Computed values

Within HSE06, the (110) face of tetragonal Y4TaN5 in I4, tetragonal (film 21.1 angstroms in thickness) (remark: doubtful: it includes the strain energy of another functional's geometry) is found to have a surface energy of 1.83 J/m2.

Within PBEsol, a neutral helium interstitial in hexagonal beryllium monoxide (BeO) in P63/m, hexagonal (Be-rich limit, 36-atom supercell) is found to have a formation energy of 0.34 eV.

The (110) face of cubic ScZrRu2 in Fm-3m, cubic (film 4.5 angstroms in thickness) was studied in PBEsol+DMFT, where its largest lasting moment of a d shell in the paramagnet equals 0.141 μB, its largest instantaneous moment of a d shell equals 1.483 μB and its mass enhancement of the quasiparticles equals 1.136.

Neutral magnesium on the copper site in cubic MgCu6O8 in Fm-3m, cubic (30-atom supercell) was studied in LDA, where its density of states within about 0.4 eV of the Fermi level equals 0.400 states/eV per atom.

Se substituting for P (site 2 of 2) in Cd2Sn2P3Sb in C2 (1 in 12) was studied in PBEsol (remark: doubtful), where its substitution energy equals -0.19 eV.

A substitutional phosphorus impurity at the sulfur site (site 1 of 2) in trigonal ordered Hf0.75Zr0.25S0.5Se1.5 in P3m1, trigonal (site fraction 1/8) was studied in LDA (remark: doubtful: it includes the strain energy of another functional's geometry), where its substitution energy equals 2.35 eV.

Ti substituting for Zr in Zr2PdAl3 in R-3m (1 in 8) was studied in r²SCAN+SOC, where its substitution energy equals 0.51 eV.

A substitutional sodium impurity at the tantalum site (site 2 of 2) in 6R-tantalum disulphide (site fraction 1/8) was studied in TM (remark: doubtful: it includes the strain energy of another functional's geometry), where its substitution energy equals 3.90 eV.

A 2D form of orthorhombic HgNO3I in Pnma, orthorhombic (1-layer slab) was studied in MACE-MPA-0+D3(BJ) (machine-learned potential), where its cleavage energy equals 0.31 J/m2.

Within sX-LDA, the (010) surface of InGa2P2Sb in Cm (8.2 Å film) is found to have an ionization potential of 5.53 eV.

A neutral La-on-Zr antisite (site 2 of 2) in La4Zr3O12 in R-3 (38-atom cell) was studied in r²SCAN+D3(BJ)-ATM, where its net spin moment of the cell equals 1 μB and its largest spin moment on one atom equals 0.285 μB.

YAgSSe in R-3m was studied in HSE06, where its formation energy equals -1.46 eV/atom.

Within BLYP, tetragonal SrY4Rh5 in P4/mmm, tetragonal (remark: doubtful: it includes the strain energy of another functional's geometry) is found to have a formation energy of -0.86 eV/atom.

The neutral gallium self-interstitial in trigonal Co2Ga3 in P-3m1, trigonal (Ga-rich limit, 30-atom supercell) was studied in HSE06 (remark: doubtful: it includes the strain energy of another functional's geometry), where its formation energy equals -1.00 eV.

The (10-10) face of hexagonal trititanium aluminide (Ti3Al) in P63/mmc, hexagonal (film 19.7 angstroms in thickness) was studied in rVV10, where its work function equals 3.70 eV.

Within r2SCAN, the (111) surface of Cu2P in Fm-3m (12.5 Å film) is found to have a mean distance to the nearest neighbour of 2.319 Å, a distance between the film's outermost nuclei of 10.20 Å and a shortest distance between two atoms of 2.244 Å.

The (001) surface of MgRhIn2 in Cmcm (4.2 Å film) was studied in r2SCAN, where its mean distance to the nearest neighbour equals 2.661 Å, its distance between the film's outermost nuclei equals 3.337 Å and its shortest distance between two atoms equals 2.627 Å.

A neutral vacant yttrium site in tetragonal YPtZnAl2 in I4mm, tetragonal (25-atom supercell) was studied in r2SCAN, where its mean outward shift of the defect site's first shell of neighbours equals -0.009 Å and its largest shift of a host atom equals 0.047 Å.

The (010) face of orthorhombic Ga2AlPAs2 in Imm2, orthorhombic (film 5.9 angstroms in thickness) was studied in PBEsol, where its surface energy equals 0.84 J/m2.

Within PBEsol, a neutral Si vacancy (site 6 of 8) in Si8Ge5Sn3 in P1 (32-atom cell) is found to have a density of states within about 0.4 eV of the Fermi level of 0.187 states/eV per atom.

Within r2SCAN, trigonal ordered Ga0.25Al0.75P0.5As0.5 in P3m1, trigonal is found to have a formation energy of -0.63 eV/atom.

Within r²SCAN+D4, a substitutional iodine impurity at the bromine site in a sheet of At2Br (site fraction 1/12) (remark: doubtful) is found to have an electron affinity of 4.81 eV.

Ba2SrAu6 in P6/mmm was studied in PET-OMAD-S (machine-learned potential), where its bulk modulus equals 51 GPa.

Within HSE06, trigonal Hf2CuZn6 in P-3m1, trigonal is found to have a calculated band gap of 0.00 eV.